Simulation summary

Q: What does r2SCAN meta-GGA give for Ti$_{3}$B$_{3}$N in Cmcm?
A: The volume is 9 Å³ per atom.